crystal; symmetry; theory; DOS within ~0.4 eV of E_F [states/eV per atom]
ZnSnBi2; I-42d; hybrid DFT (HSE06); 0.067